[PET-MAD-S 1.6 (machine-learned potential)] Sc3Y2GaN6 (scandium yttrium gallium nitride) (No. 156): elastic constant C44 = 115.6 GPa, Poisson's ratio (Hill average) = 0.312, longitudinal speed of sound in a polycrystal = 7.008 km/s, transverse speed of sound in a polycrystal = 3.667 km/s, elastic Debye temperature = 501.8 K
[PET-OMAD-S (machine-learned potential)] HgCd4SeTe4 (No. 119): elastic constant C44 = 18.78 GPa, Poisson's ratio (Hill average) = 0.359, longitudinal speed of sound in a polycrystal = 3.076 km/s, transverse speed of sound in a polycrystal = 1.442 km/s, elastic Debye temperature = 150.6 K
[PET-OMat-S (machine-learned potential)] Ni5GeSn (P4/mmm): elastic constant C44 = 80.40 GPa, Poisson's ratio (Hill average) = 0.329, longitudinal speed of sound in a polycrystal = 5.131 km/s, transverse speed of sound in a polycrystal = 2.589 km/s, elastic Debye temperature = 364.4 K
[PET-OMAD-S (machine-learned potential)] LaSc2Ga2N5 (R-3m): elastic constant C44 = 46.73 GPa, Poisson's ratio (Hill average) = 0.343, longitudinal speed of sound in a polycrystal = 6.701 km/s, transverse speed of sound in a polycrystal = 3.275 km/s, elastic Debye temperature = 483.9 K
[GGA-PBEsol] PbGeO4 (No. 113): elastic constant C44 = 62.94 GPa, Poisson's ratio (Hill average) = 0.319
[rVV10] TiZr2S2Se4 (No. 156): elastic constant C44 = 10.90 GPa, Poisson's ratio (Hill average) = 0.245
[Stillinger-Weber (force field)] Hg3Cd2SSe4 (No. 160): elastic constant C44 = 22.11 GPa, Poisson's ratio (Hill average) = 0.303, longitudinal speed of sound in a polycrystal = 3.495 km/s, transverse speed of sound in a polycrystal = 1.858 km/s, elastic Debye temperature = 205.2 K
[SevenNet-0 (machine-learned potential)] ordered Ge0.5Si5.5C (No. 160): elastic constant C44 = 39.98 GPa, Poisson's ratio (Hill average) = 0.304, Vickers hardness (empirical estimate) = 5.552 GPa, longitudinal speed of sound in a polycrystal = 6.821 km/s, transverse speed of sound in a polycrystal = 3.619 km/s, elastic Debye temperature = 467.1 K
[PET-OMAD-S (machine-learned potential)] La-Ru-Ga compound LaRuGa5 (No. 123): elastic constant C44 = 53.91 GPa, Poisson's ratio (Hill average) = 0.264, longitudinal speed of sound in a polycrystal = 4.547 km/s, transverse speed of sound in a polycrystal = 2.575 km/s, elastic Debye temperature = 320.4 K
[MACE-MPA-0 (machine-learned potential)] Cd4SSeTe2 (No. 156): elastic constant C44 = 10.83 GPa, Poisson's ratio (Hill average) = 0.346, longitudinal speed of sound in a polycrystal = 3.261 km/s, transverse speed of sound in a polycrystal = 1.580 km/s, elastic Debye temperature = 165.6 K
[PET-OMat-S (machine-learned potential)] ZrHf2B6 (zirconium hafnium boride) (No. 191): elastic constant C44 = 253.9 GPa, Poisson's ratio (Hill average) = 0.129, longitudinal speed of sound in a polycrystal = 7.625 km/s, transverse speed of sound in a polycrystal = 4.977 km/s, elastic Debye temperature = 752.2 K
[PET-OMat-S (machine-learned potential)] SnCdCuAgSe4 (No. 82): elastic constant C44 = 22.61 GPa, Poisson's ratio (Hill average) = 0.352, longitudinal speed of sound in a polycrystal = 3.556 km/s, transverse speed of sound in a polycrystal = 1.700 km/s, elastic Debye temperature = 189.7 K
[SevenNet-l3i5 (machine-learned potential)] RbScSe2 (rubidium scandium selenide) (No. 166): elastic constant C44 = 20.33 GPa, Poisson's ratio (Hill average) = 0.266, longitudinal speed of sound in a polycrystal = 3.893 km/s, transverse speed of sound in a polycrystal = 2.200 km/s, elastic Debye temperature = 240.2 K
[PET-OMat-S (machine-learned potential)] Sc-Ru-Al compound Sc3Ru2Al (No. 123): elastic constant C44 = 49.26 GPa, Poisson's ratio (Hill average) = 0.301, longitudinal speed of sound in a polycrystal = 5.522 km/s, transverse speed of sound in a polycrystal = 2.944 km/s, elastic Debye temperature = 376.4 K
[PET-OMat-S+D3(BJ) (machine-learned potential)] Al3GaSbAs3 (No. 156): elastic constant C44 = 28.40 GPa, Poisson's ratio (Hill average) = 0.279, Vickers hardness (empirical estimate) = 5.061 GPa, longitudinal speed of sound in a polycrystal = 5.082 km/s, transverse speed of sound in a polycrystal = 2.812 km/s, elastic Debye temperature = 321.8 K
[DFT-LDA] ordered Mg0.75Hg0.25S (No. 215): elastic constant C44 = 24.66 GPa, Poisson's ratio (Hill average) = 0.378, longitudinal speed of sound in a polycrystal = 4.829 km/s, transverse speed of sound in a polycrystal = 2.136 km/s, elastic Debye temperature = 252.8 K
[SevenNet-0 (machine-learned potential)] SrMgSn3 (I-4m2): elastic constant C44 = 3.52 GPa, Poisson's ratio (Hill average) = 0.431, longitudinal speed of sound in a polycrystal = 2.615 km/s, transverse speed of sound in a polycrystal = 0.909 km/s, elastic Debye temperature = 98.38 K
[BEEF-vdW] MgTiPd2 (Fm-3m): elastic constant C44 = 55.14 GPa, Poisson's ratio (Hill average) = 0.356, longitudinal speed of sound in a polycrystal = 4.796 km/s, transverse speed of sound in a polycrystal = 2.270 km/s, elastic Debye temperature = 300.0 K
[PET-OMat-S (machine-learned potential)] HgCd5S4Te2 (No. 156): elastic constant C44 = 14.01 GPa, Poisson's ratio (Hill average) = 0.341, longitudinal speed of sound in a polycrystal = 3.459 km/s, transverse speed of sound in a polycrystal = 1.698 km/s, elastic Debye temperature = 183.8 K
[SevenNet-l3i5 (machine-learned potential)] Mg2HgZn3Se6 (P3m1): elastic constant C44 = 14.49 GPa, Poisson's ratio (Hill average) = 0.342, longitudinal speed of sound in a polycrystal = 3.789 km/s, transverse speed of sound in a polycrystal = 1.859 km/s, elastic Debye temperature = 210.0 K
[MACE-MPA-0 (machine-learned potential)] SrMg2La (P4/mmm): elastic constant C44 = 22.26 GPa, Poisson's ratio (Hill average) = 0.250
[SevenNet-0 (machine-learned potential)] YRu2Cu2C (yttrium ruthenium copper carbide) (No. 123): elastic constant C44 = 9.62 GPa, Poisson's ratio (Hill average) = 0.414, longitudinal speed of sound in a polycrystal = 4.908 km/s, transverse speed of sound in a polycrystal = 1.884 km/s, elastic Debye temperature = 259.5 K
[PET-OMAD-S (machine-learned potential)] hcp Fe: elastic constant C44 = 154.0 GPa, Poisson's ratio (Hill average) = 0.260, longitudinal speed of sound in a polycrystal = 7.565 km/s, transverse speed of sound in a polycrystal = 4.311 km/s, elastic Debye temperature = 666.3 K; vs experiment: Fe (Im-3m): longitudinal speed of sound = 5950 m/s, or 5.95 km/s (polycrystal, electrolytic), transverse speed of sound = 3230 m/s (from measured elastic properties), Debye temperature = 453 K (calorimetric, fitted to heat capacity curve); Fe (bcc, Im-3m): Poisson's ratio = 0.293
[MACE-MPA-0 (machine-learned potential)] AuAlTe2 (gold aluminum telluride) (No. 122): elastic constant C44 = 20.16 GPa, Poisson's ratio (Hill average) = 0.357, longitudinal speed of sound in a polycrystal = 3.239 km/s, transverse speed of sound in a polycrystal = 1.527 km/s, elastic Debye temperature = 162.7 K